Computed values

At the r2SCAN+rVV10 level, Mg2Sr2Sb3 (No. 12) shows a Sr RMS displacement per axis at 0 K of 0.046 angstrom, a Mg RMS displacement per axis at 0 K of 0.061 angstrom and a Sb RMS displacement per axis at 0 K of 0.040 angstrom.